Calculated properties

r2SCAN with a full core hole run on amorphous 3:1:1 indium-gallium-zinc oxide, O atom (neighbours Zn at 1.91 Å (which has 4 O), In at 2.02 Å (6 O), In at 2.03 Å (6 O)), defect-free quenched configuration #1, spectral broadening 1 eV, measured ZnO peak used as the energy calibration standard (remark: such values missed their lab check; a learned potential made the glass) finished: O K-edge onset energy (σ = 0.25 Mb) = 531.53 eV, centre of gravity of the oxygen K-edge X-ray absorption spectrum over 528–548 eV = 538.73 eV, O K-edge XAS peak position (1st of 4 peaks) = 533.9 eV, O K-edge absorption peak energy (2nd of 4 peaks) = 536.0 eV, E_peak (O K-edge absorption, peak 3 of 4) = 539.9 eV, O K-edge XAS peak position (4th of 4 peaks) = 544.2 eV
r2SCAN with a full core hole run on amorphous 1:2:1 indium-gallium-zinc oxide, O atom (neighbours Ga at 1.84 Å (which has 4 O), Ga at 1.85 Å (4 O), Zn at 1.99 Å (4 O)), defect-free quenched configuration #1, spectral broadening 1 eV, measured ZnO peak used as the energy calibration standard (remark: such values missed their lab check; a learned potential made the glass) finished: O K-edge onset energy (σ = 0.25 Mb) = 532.98 eV, centre of gravity of the oxygen K-edge X-ray absorption spectrum over 528–548 eV = 538.64 eV, O K-edge XAS peak position (1st of 4 peaks) = 534.7 eV, O K-edge absorption peak energy (2nd of 4 peaks) = 536.9 eV, E_peak (O K-edge absorption, peak 3 of 4) = 542.2 eV, O K-edge XAS peak position (4th of 4 peaks) = 544.8 eV
r2SCAN with a full core hole run on amorphous In-Zn-O with In:Zn = 1:3, O atom (of those within 4 Å) whose 1s level changes most at an O vacancy (charge 0) (remark: such values missed their lab check; a learned potential made the glass; most sites may ionize in a larger cell; some sites aren't minima in HSE06; some sites include a lasting rearrangement of the glass) finished: mean O K-edge absorption onset over the 3 sites bonded to 4 Zn (cross-section threshold 0.25 Mb, 1 eV broadening, calibrated to the measured ZnO peak) = 532.00 eV, centre of gravity of the oxygen K-edge absorption spectrum over 528–548 eV, with 1 eV broadening and calibration to the measured peak of ZnO, averaged across 16 sites = 538.42 eV, centre of gravity of the oxygen K-edge X-ray absorption from 528 to 548 eV, with 1 eV broadening and the energy scale set by the measured ZnO peak, smallest of 16 site values = 537.89 eV, O K-edge absorption centroid (528–548 eV, 1 eV broadening, calibrated to the measured ZnO peak, maximum over 16 sites) = 538.90 eV, 1-sigma spread of the intensity-weighted mean energy of the O K-edge absorption over 16 sites = 0.30 eV, E_centroid (O K-edge XAS, 528–548 eV, 1 eV broadening, calibrated to expt. ZnO peak, avg. of the 3 sites bonded to 3 In + 1 Zn) = 538.16 eV
LAK with a full core hole on r2SCAN geometries run on amorphous In2O3, O atom (of a hydroxyl; neighbours In at 2.25 Å (which has 5 O), In at 2.30 Å (6 O), In at 2.35 Å (6 O); H at 0.996 Å; 1.0 Å from the defect) at interstitial H (charge +1; as a hydroxyl; nearest metals In at 2.6 Å, In at 2.6 Å, In at 2.9 Å, In at 3.0 Å and In at 3.2 Å), 1 eV broadening, energy scale calibrated to ZnO's measured peak (remark: such values missed their lab check; a learned potential made the glass) finished: O K-edge onset energy (σ = 0.25 Mb) = 533.29 eV, centre of gravity of the oxygen K-edge X-ray absorption spectrum over 528–548 eV = 538.99 eV, O K-edge XAS peak position (1st of 3 peaks) = 535.0 eV, O K-edge absorption peak energy (2nd of 3 peaks) = 537.7 eV, E_peak (O K-edge absorption, peak 3 of 3) = 539.5 eV
r2SCAN with a full core hole run on amorphous In-Ga-O with In:Ga = 1:1, O atom (neighbours Ga at 1.82 Å (which has 4 O), In at 2.03 Å (6 O), In at 2.16 Å (6 O)), defect-free quenched configuration #4, spectral broadening 1 eV, measured ZnO peak used as the energy calibration standard (remark: such values missed their lab check; a learned potential made the glass) finished: O K-edge onset energy (σ = 0.25 Mb) = 532.00 eV, centre of gravity of the oxygen K-edge X-ray absorption spectrum over 528–548 eV = 538.53 eV, O K-edge XAS peak position (1st of 4 peaks) = 533.7 eV, O K-edge absorption peak energy (2nd of 4 peaks) = 537.2 eV, E_peak (O K-edge absorption, peak 3 of 4) = 541.4 eV, O K-edge XAS peak position (4th of 4 peaks) = 546.6 eV
r2SCAN with a full core hole run on amorphous InGaZnO₄ with a low mass density of 4.75 g cm⁻³, O atom (neighbours Zn at 1.90 Å (which has 3 O), Ga at 1.94 Å (4 O), Zn at 1.98 Å (4 O), In at 2.48 Å (6 O)), defect-free quenched configuration #2, spectral broadening 1 eV, measured ZnO peak used as the energy calibration standard (remark: such values missed their lab check; a learned potential made the glass) finished: O K-edge onset energy (σ = 0.25 Mb) = 532.28 eV, centre of gravity of the oxygen K-edge X-ray absorption spectrum over 528–548 eV = 538.32 eV, O K-edge XAS peak position (1st of 2 peaks) = 534.3 eV, O K-edge absorption peak energy (2nd of 2 peaks) = 536.9 eV
LAK with a full core hole on r2SCAN geometries run on amorphous 3:1:2 indium-gallium-zinc oxide, O atom (neighbours Ga at 1.91 Å (which has 4 O), In at 2.14 Å (5 O), In at 2.14 Å (5 O); 2.58 Å from the defect) at an O vacancy (charge +2; the missing O was bonded to 3 In; nearest metals In at 2.1 Å, In at 2.2 Å, In at 2.6 Å, In at 2.7 Å and Zn at 3.6 Å), spectral broadening 1 eV, measured ZnO peak used as the energy calibration standard (remark: such values missed their lab check; a learned potential made the glass) finished: O K-edge onset energy (σ = 0.25 Mb) = 531.85 eV, centre of gravity of the oxygen K-edge X-ray absorption spectrum over 528–548 eV = 538.22 eV, O K-edge XAS peak position (1st of 3 peaks) = 533.7 eV, O K-edge absorption peak energy (2nd of 3 peaks) = 536.6 eV, E_peak (O K-edge absorption, peak 3 of 3) = 541.6 eV
r2SCAN with a full core hole run on amorphous 4:2:3 indium-gallium-zinc oxide, O atom (neighbours Zn at 1.91 Å (which has 4 O), Zn at 2.05 Å (5 O), In at 2.13 Å (6 O)), defect-free quenched configuration #4, spectral broadening 1 eV, measured ZnO peak used as the energy calibration standard (remark: such values missed their lab check; a learned potential made the glass) finished: O K-edge onset energy (σ = 0.25 Mb) = 531.21 eV, centre of gravity of the oxygen K-edge X-ray absorption spectrum over 528–548 eV = 538.48 eV, energy of the sole O K-edge XANES peak = 533.7 eV
LAK with a full core hole on r2SCAN geometries run on amorphous 1:3:2 indium-gallium-zinc oxide, O atom (of a hydroxyl; neighbours Ga at 1.89 Å (which has 4 O), Zn at 2.10 Å (4 O); H at 0.970 Å; 0.97 Å from the defect) at interstitial H (charge +1; as a hydroxyl; nearest metals Ga at 2.3 Å, Zn at 2.4 Å, Ga at 3.3 Å, Zn at 3.3 Å and Zn at 3.4 Å), spectral broadening 1 eV, measured ZnO peak used as the energy calibration standard (remark: such values missed their lab check; a learned potential made the glass) finished: O K-edge onset energy (σ = 0.25 Mb) = 533.42 eV, centre of gravity of the oxygen K-edge X-ray absorption spectrum over 528–548 eV = 539.11 eV, O K-edge XAS peak position (1st of 2 peaks) = 535.4 eV, O K-edge absorption peak energy (2nd of 2 peaks) = 542.2 eV
r2SCAN with half a core hole run on amorphous In-Ga-Zn oxide (In:Ga:Zn = 1:1:2), mean spectrum of 8 random O atoms, defect-free, quenched sample 1, 1 eV broadening, energy scale calibrated to ZnO's measured peak (remark: such values missed their lab check; a learned potential made the glass) finished: O K-edge onset energy (σ = 0.25 Mb) = 531.91 eV, centre of gravity of the oxygen K-edge X-ray absorption spectrum over 528–548 eV = 538.90 eV, energy of the sole O K-edge XANES peak = 537.6 eV
r2SCAN with half a core hole run on amorphous In-Ga-Zn oxide (In:Ga:Zn = 2:1:2), O atom (of a hydroxyl; neighbours In at 2.12 Å (which has 6 O), Zn at 2.15 Å (5 O), In at 2.34 Å (6 O); H at 1.005 Å; 1.0 Å from the defect) at interstitial H (charge +1; as a hydroxyl; nearest metals In at 2.5 Å, In at 2.7 Å, In at 2.8 Å, Zn at 2.8 Å and In at 2.9 Å), 1 eV broadening, energy scale calibrated to ZnO's measured peak (remark: such values missed their lab check; a learned potential made the glass; includes a lasting rearrangement of the glass) finished: O K-edge onset energy (σ = 0.25 Mb) = 532.82 eV, centre of gravity of the oxygen K-edge X-ray absorption spectrum over 528–548 eV = 540.19 eV, O K-edge XAS peak position (1st of 3 peaks) = 534.3 eV, O K-edge absorption peak energy (2nd of 3 peaks) = 536.4 eV, E_peak (O K-edge absorption, peak 3 of 3) = 540.9 eV
LAK with a full core hole on r2SCAN geometries run on amorphous 5:1:3 indium-gallium-zinc oxide, O atom (neighbours Zn at 1.96 Å (which has 4 O), In at 2.17 Å (6 O), In at 2.26 Å (6 O), In at 2.28 Å (6 O)), defect-free quenched configuration #1, spectral broadening 1 eV, measured ZnO peak used as the energy calibration standard (remark: such values missed their lab check; a learned potential made the glass) finished: O K-edge onset energy (σ = 0.25 Mb) = 531.76 eV, centre of gravity of the oxygen K-edge X-ray absorption spectrum over 528–548 eV = 538.12 eV, O K-edge XAS peak position (1st of 3 peaks) = 533.6 eV, O K-edge absorption peak energy (2nd of 3 peaks) = 538.7 eV, E_peak (O K-edge absorption, peak 3 of 3) = 542.6 eV
LAK with a full core hole on r2SCAN geometries run on non-crystalline Ga₂O₃, O atom (neighbours Ga at 1.84 Å (which has 5 O), Ga at 1.86 Å (4 O), Ga at 1.97 Å (6 O)), defect-free quenched configuration #3, spectral broadening 1 eV, measured ZnO peak used as the energy calibration standard (remark: such values missed their lab check; a learned potential made the glass) finished: O K-edge onset energy (σ = 0.25 Mb) = 532.59 eV, centre of gravity of the oxygen K-edge X-ray absorption spectrum over 528–548 eV = 539.05 eV, O K-edge XAS peak position (1st of 2 peaks) = 534.8 eV, O K-edge absorption peak energy (2nd of 2 peaks) = 540.0 eV
r2SCAN with half a core hole run on amorphous In-Zn oxide (In:Zn = 1:1), random O atom, defect-free (remark: such values missed their lab check; a learned potential made the glass) finished: O K-edge XAS onset energy averaged over 32 sites (at a cross section of 0.25 Mb, broadened by 1 eV, aligned to the experimental ZnO peak) = 531.43 eV, 32-site minimum of the O K-shell photoabsorption threshold Eth (0.25 Mb crossing, 1 eV smearing, calibrated to the experimental ZnO peak position) = 530.56 eV, highest O K-edge XAS onset energy among 32 sites (at a cross section of 0.25 Mb, broadened by 1 eV, aligned to the experimental ZnO peak) = 532.22 eV, SD (1σ) of the O K-edge XANES onset energy over 32 sites = 0.42 eV, onset energy of oxygen K-shell absorption (0.25 Mb crossing, 1 eV spectral broadening, calibrated with the measured ZnO peak, average of the 10 atoms with bonds to 2 In and 2 Zn) = 531.69 eV, onset energy of oxygen K-shell absorption (0.25 Mb crossing, 1 eV spectral broadening, calibrated with the measured ZnO peak, average of the 9 atoms with bonds to 3 In and 1 Zn) = 531.36 eV
LAK with a full core hole on r2SCAN geometries run on amorphous In-Ga-Zn oxide (In:Ga:Zn = 5:1:6), O atom (neighbours Zn at 1.92 Å (which has 4 O), In at 2.15 Å (5 O), In at 2.25 Å (6 O), In at 2.33 Å (6 O)), defect-free, quenched sample 4, 1 eV broadening, energy scale calibrated to ZnO's measured peak (remark: such values missed their lab check; a learned potential made the glass) finished: O K-edge onset energy (σ = 0.25 Mb) = 531.65 eV, centre of gravity of the oxygen K-edge X-ray absorption spectrum over 528–548 eV = 538.22 eV, O K-edge XAS peak position (1st of 3 peaks) = 533.3 eV, O K-edge absorption peak energy (2nd of 3 peaks) = 539.1 eV, E_peak (O K-edge absorption, peak 3 of 3) = 545.0 eV
r2SCAN with a full core hole run on amorphous In-Ga-O with In:Ga = 3:1, mean spectrum of 32 random O atoms, defect-free model, absolute energies fixed by the experimental peak of ZnO, 1 eV broadening applied (remark: such values missed their lab check; a learned potential made the glass) finished: O K-edge onset energy (σ = 0.25 Mb) = 531.78 eV, centre of gravity of the oxygen K-edge X-ray absorption spectrum over 528–548 eV = 538.34 eV, O K-edge XAS peak position (1st of 2 peaks) = 533.7 eV, O K-edge absorption peak energy (2nd of 2 peaks) = 537.9 eV
r2SCAN with a full core hole run on amorphous 10:1:1 indium-gallium-zinc oxide, O atom (neighbours In at 2.10 Å (which has 6 O), In at 2.19 Å (6 O), In at 2.26 Å (6 O), In at 2.37 Å (6 O)), defect-free quenched configuration #1, spectral broadening 1 eV, measured ZnO peak used as the energy calibration standard (remark: such values missed their lab check; a learned potential made the glass) finished: O K-edge onset energy (σ = 0.25 Mb) = 531.45 eV, centre of gravity of the oxygen K-edge X-ray absorption spectrum over 528–548 eV = 537.93 eV, O K-edge XAS peak position (1st of 2 peaks) = 533.4 eV, O K-edge absorption peak energy (2nd of 2 peaks) = 538.0 eV
r2SCAN with a full core hole run on amorphous 1:3:6 indium-gallium-zinc oxide, O atom (neighbours Zn at 1.90 Å (which has 4 O), Zn at 1.91 Å (4 O), In at 2.00 Å (4 O); 3.73 Å from the defect) at an O vacancy (charge +2; the missing O was bonded to 1 Ga and 2 Zn; nearest metals Ga at 1.8 Å, Zn at 2.6 Å, Zn at 3.0 Å, Zn at 3.3 Å and Zn at 3.5 Å), spectral broadening 1 eV, measured ZnO peak used as the energy calibration standard (remark: such values missed their lab check; a learned potential made the glass; includes a lasting rearrangement of the glass) finished: O K-edge onset energy (σ = 0.25 Mb) = 531.34 eV, centre of gravity of the oxygen K-edge X-ray absorption spectrum over 528–548 eV = 538.42 eV, O K-edge XAS peak position (1st of 4 peaks) = 535.8 eV, O K-edge absorption peak energy (2nd of 4 peaks) = 536.9 eV, E_peak (O K-edge absorption, peak 3 of 4) = 543.7 eV, O K-edge XAS peak position (4th of 4 peaks) = 546.2 eV
r2SCAN with a full core hole run on amorphous 2:1:1 indium-gallium-zinc oxide, O atom (neighbours Ga at 1.91 Å (which has 5 O), In at 2.06 Å (5 O), In at 2.09 Å (5 O)), defect-free quenched configuration #1, spectral broadening 1 eV, measured ZnO peak used as the energy calibration standard (remark: such values missed their lab check; a learned potential made the glass) finished: O K-edge onset energy (σ = 0.25 Mb) = 531.85 eV, centre of gravity of the oxygen K-edge X-ray absorption spectrum over 528–548 eV = 538.76 eV, O K-edge XAS peak position (1st of 4 peaks) = 534.3 eV, O K-edge absorption peak energy (2nd of 4 peaks) = 537.0 eV, E_peak (O K-edge absorption, peak 3 of 4) = 541.9 eV, O K-edge XAS peak position (4th of 4 peaks) = 546.4 eV